DFT results

YPd8Pt4 (I4/mmm, No. 139)
functional: DFT (r2SCAN)
average Bader volume per Y atom: 15.2 Å³
average Bader volume per Pd atom: 16.4 Å³
average Bader volume per Pt atom: 17.1 Å³

C4H12Br4PtS2 (P21/c, No. 14)
functional: r2SCAN+rVV10
average Bader volume per Pt atom: 16.2 Å³
average Bader volume per C atom: 10.4 Å³
average Bader volume per H atom: 6.1 Å³
average Bader volume per S atom: 18.3 Å³
average Bader volume per Br atom: 35.9 Å³